{"compound": "ZrB2", "system": "(10-11)-oriented film, roughly 13 Å in thickness, outermost Zr sites occupied by Ta", "method": "PBEsol", "vacuum work function [eV]": 4.61}
{"compound": "Ti5Si3O", "space_group": "P6_3/mcm, hexagonal", "method": "MACE-MPA-0 (machine-learned potential)", "ΔEf [eV per atom]": -1.24}